rock-salt SiC (space group Fm-3m) was studied in r²SCAN (remark: doubtful: it includes the strain energy of another functional's geometry), where its energy relative to the P3m1 structure equals 834.1 meV/atom.